Computed values

With LAK on r2SCAN+rVV10 geometries, we obtain for HfS2 (P-3m1) with Cl on 5.56% of the S sites (1.7×10²¹ cm⁻³) (bulk layered crystal, periodic array of neutral dopants, at the undoped r2SCAN+rVV10 lattice, no spin-orbit coupling) (remark: not checked against measurements) a v_doped/v_undoped (band velocity at the Fermi surface, supercell folding corrected) of 0.93, an unfolded spectral weight at the Fermi wave vector kF of 96 %, a Cl contribution to the band at the Fermi level of 0.8 % and a contribution of the replaced host atom to the band at the Fermi surface before doping of 1.4 %.
With r2SCAN+rVV10, we obtain for polar orthorhombic (Pca21) HfO2 with Y on 6.25% of the cation sites and compensating vacancies on 1.56% of the O sites (in-plane lattice fixed to the polar phase's (001) plane at -2% biaxial strain, most stable orientation of this phase, one Hf30Y2O63 special quasirandom structure) a mean Y charge state from Bader partitioning, positive for electron loss of 2.23 e, a mean Hf charge state from Bader partitioning, positive for electron loss of 2.73 e and a mean O charge state from Bader partitioning, positive for electron loss of -1.37 e.
With r2SCAN on r2SCAN+rVV10 geometries, we obtain for an O atom (bonded to C, and to Si of the surface; one of 3 alike) of intact adsorbed W(CO)6 on pristine β-Si3N4(0001) (adsorption density 0.67 nm⁻²) (remark: the surface is metastable, as it has a lower form) a net Bader charge of the oxygen atom in the ground state of -1.39 e, a final-state Bader charge of O, including the core-hole charge of -0.82 e and an increase in the adsorbate's Bader electron population with the core hole (an overestimate of the charge transfer) of 0.29.
With LC-ωPBE-D3(BJ)/SMD//B3LYP-D4, we obtain for the reaction of the OH⁻ anion with Al(NH2)2(NH3)–NHAl(NH2)2(NH3) (model compound for AlN) that cleaves the Al–N linkage in water (1 M etchant, +3 explicit H2O, hydrolytic cleavage) (remark: this method missed its lab check; a structure keeps a stray imaginary mode; includes the metal's uptake of water; the metal may hold too few waters; forms with a further bridge, which can be much lower, were left out) a ΔG(separated reactants → reactant complex) at 25 °C of -121.8 kJ mol⁻¹.
Calculations on an M-phase (P21/c) Hf0.5Zr0.5O2 (001) film with 6 layers of metal ions and vacuum on both sides (Hf and Zr in alternate planes, 2×1 cell, bare, doped with 1 Zn for Hf and 1 O vacancy per 53 Å² cell, dopants in the outermost cation layer at the face with the lower vacuum level before doping) with LDA on r2SCAN+rVV10 geometries (remark: the same calculation in r2SCAN+rVV10 missed its lab check) yield a ΔE_seg from the slab center, negative if favorable of -2.015 eV per Zn.
With B3LYP-D4/C-PCM, we obtain for the second transition state in the aqueous cleavage of the Si-Si bond of Si(SiH3)2F-SiH3 (a cluster model of silicon) by water (helped by NH3) (3 further explicit waters, etchant at 1 mol/L, associative path; at this point: Si-Si breaks) a length of the Si–Si bond to the leaving group of 3.323 angstrom and an unsigned wavenumber of the imaginary mode of 110 cm⁻¹.
With B3LYP-D4/C-PCM with 12 explicit outer waters, we obtain for aqueous [TeOF4]²⁻ (square pyramidal, singlet) a mean distance from tellurium to the coordinated fluorine atoms of 2.145 angstrom, an average Te–O(oxo) bond length of 1.851 angstrom, a number of H-bonds donated by the solute to the outer waters of 0.00 and a number of H-bonds accepted from outer-shell waters of 8.
With r²SCAN, we obtain for the polar Pca2₁ phase of Hf0.5Zr0.5O2 with 6.25 cat.% La and 3.12 cat.% W (zero stress, one Zr15Hf14La2WO64 special quasirandom structure (SQS)) (remark: not checked against measurements) a calculated band gap (counting any defect levels) of 3.02 eV.
Calculations on the bond-breaking step CH3CH(CH3)OH* → CH3CH(CH3)O* + H* on chlorine-precovered rhodium (111), 6.0 Cl nm⁻² (cell cross-section 1.01 nm^2) with rev-vdW-DF2 yield a dTS(O-H), breaking bond of 1.56 angstrom, a rigid-slab imaginary frequency at the first-order saddle point, given as a positive number of 871 cm⁻¹, a Q_ads^TS (Bader, net) of -0.24 e and a change in forward activation energy on including zero-point energy of -0.21 eV.
With r²SCAN, we obtain for a metal with a share of the trapped electrons at interstitial H (charge -1; with two electrons trapped on metals) in amorphous InGaZnO4 generated with a cooling rate of 270 K/ps (remark: such values missed their lab check, which had only other elements; a learned potential made the glass; some sites may ionize in a larger cell; some sites aren't minima in HSE06; some sites include a lasting rearrangement of the glass; most sites are probably less stable than at charge +1) an average absolute ¹¹⁵In quadrupole coupling constant C_Q over 38 sites occupied by In of 302 MHz, a smallest absolute ¹¹⁵In quadrupole coupling constant C_Q among 38 sites where the atom is In of 111 MHz, a highest absolute value of C_Q(¹¹⁵In) across 38 sites occupied by indium of 540 MHz, a 1σ dispersion in the magnitude of C_Q (e²qQ/h) for ¹¹⁵In over 38 indium sites of 82 MHz and a mean abs(C_Q) of ¹¹⁵In bonded to 4 O (18 sites) of 279 MHz.
With r²SCAN, we obtain for the recoil ejection of GeBr from the surface of clean Ge(100)-p(2×2) (buckled dimers) + 0.8 HBr/nm² (center-of-mass impulse on GeBr along the outward normal, with its Ge atom 2.23 Å below the highest atom and 3 Ge-Ge bonds to the substrate, cell area 1.28 nm², T = 0 K) (remark: Bader's method divides the host's own bonds unreliably) an atoms-in-molecules (AIM) charge on the kicked Ge before the impulse of 0.33 e and an average net atomic charge (Bader) per Ge atom bonded to it before the recoil is applied of 0.09 e.
With LAK with a full core hole on r2SCAN geometries, we obtain for an O atom (neighbours Zn at 1.90 Å (which has 5 O), Zn at 1.94 Å (4 O), Zn at 1.95 Å (4 O)) in gallium zinc oxide (amorphous, 1 Ga per 1 Zn) (pristine, quenched model 5, 1 eV broadening, energies calibrated against the measured ZnO peak) (remark: not checked against measurements; a learned potential made the glass) an O K-edge XAS peak cross-section (1st of 4 peaks) of 1.04 Mb, an O K-edge XAS peak cross-section (peak 2 of 4) of 0.65 Mb, an O K-edge XANES peak cross-section (peak 3 of 4) of 0.47 Mb and an O K-edge absorption cross section at the 4th of 4 peaks of 0.42 Mb.
Calculations on the recoil ejection of SiO(CH3) from the surface of α-cristobalite SiO2(101) with 4.9 OCH3 per nm² (kick along the outward normal to the group SiO(CH3) as a whole, which has 3 Si-O bonds to the surface and whose Si lies 3.33 Å below the highest atom, 1.63 nm² cell at 0 K, one trajectory after a recoil of 31.68 eV) with r2SCAN molecular dynamics yield a largest force drawing SiO(CH3) back toward the surface of 12.26 eV/Å, a SiO(CH3) displacement along the outward normal at peak force of 1.01 angstrom, a SiO(CH3) exit angle relative to the normal as it clears the surface of 16 °, an in-plane centre-of-mass kinetic energy of the SiO(CH3) group as it comes free of 0.65 eV, a ro-vibrational KE of SiO(CH3) upon detachment from the surface of 2.38 eV and a total kinetic energy of the slab atoms at the moment the SiO(CH3) comes clear of 1.54 eV.
With HSE06 (relaxed in HSE06), we obtain for interstitial H in non-crystalline In-Si oxide of metal ratio In:Si = 5:1 (site average) (remark: a learned potential made the glass; not checked against measurements; the RPA puts such levels lower in energy; some of its traps are shallow in r2SCAN, and may ionise in a larger cell) a (-1/+1) transition level below the conduction band of -0.68 eV and a (+1/-1) charge transition level below the conduction band minimum, after any downhill hop in each charge state of -0.75 eV.
With LAK on r2SCAN geometries, we obtain for an In atom (bonded to 5 O; to 6 O without the defect; 1.93 Å from the defect) at an O vacancy with one H 2.6 Å away (charge -1; as H on metal; the missing O was bonded to 2 In and 1 Ga; the metals nearest to the vacant site are Ga at 1.6 Å, In at 1.9 Å, In at 2.0 Å, Ga at 3.6 Å and In at 3.7 Å) in amorphous In-Ga oxide (In:Ga = 1:1) (remark: such values missed their lab check, which had only other elements; a learned potential made the glass; metals trap two of the electrons, and in HSE06 such forms are almost never as stable as charge +1) a ¹¹⁵In C_Q of -115 MHz.
Calculations on a Tc-for-Hf substitution in m-HfO₂ (charge -2, spin 1/2, about C1 symmetry, nucleus: Tc with 6 O at 2.07 to 2.33 Å, part of the defect and with the most spin) with HSE06 yield a local spin population from Voronoi analysis of 0.877 electrons, an atomic s spin population ρs (PAW sphere) of 0.003 electrons, a l = 1 component of the spin population in the atom's PAW sphere of 0.001 electrons, a d-orbital spin population in the atom's PAW sphere of 0.804 electrons and a f-projected spin magnetization within the atom's PAW sphere of 0.001 electrons.
Calculations on an O atom (bonded to 2 In and 2 Zn; 3.52 Å from the defect) at an O vacancy (charge 0; the missing O was bonded to 1 In, 2 Ga and 1 Zn; nearest metals Ga at 1.8 Å, In at 1.8 Å, Zn at 2.5 Å, Ga at 2.5 Å and Ga at 3.5 Å) in In-Ga-Zn oxide (amorphous, 3:2:1 metal atomic ratio) with r²SCAN (remark: such values missed their lab check; a learned potential made the glass) yield a ¹⁷O C_Q of 3.06 MHz and a ηQ of 0.72.
Calculations on gaseous AlMe2F (name: fluorodimethylaluminium) with binary-encounter-Bethe (BEB) theory on G0W0 levels//ωB97X-D3(BJ) (remark: not checked against measurements) yield an electron impact energy at maximum σ_ion of 77 eV.
Calculations on a C atom (in C2H5Zn; bonded to 3 H and C) of the adsorbed product of the step O-H* + ZnEt2 → O-ZnEt* + C2H6 on hydroxylated rutile SnO2(110), with 4.7 terminal OH and 4.7 bridging OH per nm² (coverage 0.78 per nm²) with HSE06 ΔSCF on r2SCAN+rVV10 geometries (remark: its lab check passed, but had no case like this; the product may have lower forms) yield a binding energy Eb of the carbon 1s level with respect to the vacuum level of the surface without adsorbates (calibrated to one measured line) of 289.45 eV.
Calculations on interstitial Zn near the a-SiO2/a-InGaZnO4 interface in structure model 2 (0.7 Å into the amorphous SiO2 from interface 1, bonded to 4 O at charge +2, bonded to 4 O at charge 0, Fermi level at the VBM of amorphous InGaZnO4, against hcp Zn) with r²SCAN (remark: one site in one model; includes a wider rearrangement of the stack; not converged with the cell's size; not checked against measurements) yield an E^f (q = +2) of -3.16 eV.
Calculations on layered hexagonal (held flat) ZnS (stress-free) with r2SCAN+rVV10 (remark: the same calculation in HSE06 missed its lab check) yield a calculated band gap of 1.83 eV.
With r2SCAN ΔSCF on r2SCAN+rVV10 geometries, we obtain for an Al atom (bonded to 4 W of the surface) of the adsorbed product of the step AlMe* → Al* + Me* (earlier: AlMe3 monomer dissociates at its bond to Me, then the fragment gives Me to the face) on clean W(110) (adsorption density 0.88 nm⁻²) (remark: its lab check passed, but had no case like this; its calibration, in a metal, may not carry over; the product may have lower forms) an EB(Al 2p3/2) (EF = 0, calibrated to one experimental line) of 71.58 eV.
With r2SCAN+rVV10, we obtain for the reaction Si-C + H2S → Si-SH + H-C of one molecule with one Si-C bond in organosilicate glass (SiCOH) with CH2 as a quarter of its bridges (modelled as Si32C16O48H32) (at one 1.85 Å bond picked for a low transition state, with the attacked Si bonded to 2 O and 2 C, and the leaving C to 2 H and 2 Si at angles of 106°, 111° and 114° to the bond, in the product) (remark: the glass is a bond-switching model) a Bader atomic charge Q of the attacked silicon centre of 3.01 e, a Bader charge q(C) of the leaving atom of -0.84 e, a QTAIM charge of the molecule's S atom of -0.69 e and an atoms-in-molecules (AIM) net charge of the transferred hydrogen of 0.05 e.
With scalar-relativistic r2SCAN, we obtain for an isolated neutral Os–Tl atom pair (lowest-energy electronic solution found, classical scattering integral over the repulsive part of the pair potential, Os impact on Tl at rest, energy as E_lab) (remark: not checked against measurements) a cross-section for nuclear stopping at an energy of 193 eV of 572 eV Å², a cross-section for nuclear stopping at an energy of 579 eV of 1130 eV Å², a cross-section for nuclear stopping at an energy of 1931 eV of 2230 eV Å² and a cross-section for nuclear stopping at an energy of 5792 eV of 3910 eV Å².
With rev-vdW-DF2 with HSE06 band edges, we obtain for a Co atom occupying a Ti lattice site (CoTi) in anatase TiO2 (chemical potentials referenced to the elemental phases) (remark: not checked against measurements) an E_form (EF at midgap) of 7.59 eV and a favored charge state for the Fermi level at the gap center of -1 e.
Calculations on the ligand transfer F* + AlCl(CH3)2 → CH3* + AlFCl(CH3), which hands CH3 to a top Al atom (originally bonded to 3 O and 3 F; already with 1 CH3 in place of as many F) on fluorinated α-Al2O3(0001), with 15.3 F per nm² (1.37 nm² cell) with RPBE//r2SCAN+rVV10 (remark: not checked against measurements; a surface atom is also pulled from its site; other bonds change too) yield a reaction energy with products still adsorbed, relative to the separated reactants of 0.41 eV.
With r²SCAN, we obtain for an Al atom occupying a Ge lattice site (AlGe) in alpha-quartz GeO2 (net spin moment: 1 μB for charge 0, 0 μB for charge -1) (remark: such energies were too low in their lab check) a vertical emission energy for radiative electron capture at charge state 0 of 2.70 eV and a vertical photoionization energy for hole emission from charge state 0 of 1.52 eV.
Calculations on Cr on In's site in bixbyite In2O3 (Ia-3) (C2-symmetric In site, neutral, 3 unpaired electrons) with PBEsol (partly with r2SCAN force constants) + T-matrix and Boltzmann transport (remark: the same calculation in r2SCAN missed its lab check; leaves out scattering by the defect's spin or reorientation; sensitive to a small gap between the defect's levels) yield a defect density required to reduce the lattice thermal conductivity by 10% at room temperature of 2.5e+20 cm⁻³.
With r2SCAN+rVV10, we obtain for the band of the antisymmetric C-H stretch of CH3 bonded to Si (6 modes per cell) at the reacting site after the step SiMe3(NMe2) → SiMe3* + NMe2* on Mo(110) bearing 0.5 ML O at threefold hollow sites in a (2×1) arrangement (supercell cross-section 1.1 nm²) (remark: not checked against measurements; the product may have lower forms) an integrated IR absorption intensity per cell, polarised along the surface normal of 17 km/mol.
Calculations on gaseous Be(OH)2 (name: dihydroxoberyllium) with binary-encounter-Bethe (BEB) theory on G0W0 levels//ωB97X-D3(BJ) (remark: not checked against measurements) yield a Maxwell-averaged electron ionisation rate coefficient ⟨σv⟩ at Te = 2 eV of 6.4e-17 m³/s, a Maxwell-averaged electron ionisation rate coefficient ⟨σv⟩ at Te = 3 eV of 7e-16 m³/s, a Maxwell-averaged electron ionisation rate coefficient ⟨σv⟩ at Te = 5 eV of 5.6e-15 m³/s and a Maxwell-averaged electron ionisation rate coefficient ⟨σv⟩ at Te = 10 eV of 3.3e-14 m³/s.
Calculations on a Zn atom (bonded to 4 O; 3.45 Å from the defect) at an O vacancy (charge 0; the missing O was bonded to 1 In and 3 Zn; nearest metals Zn at 1.6 Å, In at 1.6 Å, Zn at 2.2 Å, Zn at 2.8 Å and In at 3.3 Å) in indium zinc oxide (amorphous, 1 In per 2 Zn) with r²SCAN (remark: not checked against measurements; a learned potential made the glass; it may ionize in a larger cell; with the core hole its sign may differ) yield an initial-state Zn 1s binding energy relative to the average for zinc in the defect-free film of 0.02 eV and an initial-state Zn 1s core-level shift (CLS) from the same atom's binding energy in the pristine structure of -0.13 eV.
With LAK on r2SCAN geometries, we obtain for an O atom (bonded to 1 In, 1 Ga and 2 Zn at 1.91 to 2.17 Å) in In-Ga-Zn oxide (amorphous, 2:1:3 metal atomic ratio) (defect-free quenched configuration #3) (remark: such values missed their lab check; a learned potential made the glass; the sign means little, as η is near 1) a ¹⁷O C_Q of -2.45 MHz.